First-principles data

We ran r2SCAN on the B_C defect near the polar-face SiO$_2$/4H-SiC interface (SiC side of interface 1 between Si-face 4H-SiC(0001) and SiO$_2$, depth 1.3 Å, site with bonds to 4 Si) (remark: one site in one model; shallow levels aren't counted) and found that its stable charge with the Fermi level at the VBM of 4H-SiC is 0.00 e and its stable charge with the Fermi level at the CBM of 4H-SiC is -1 e.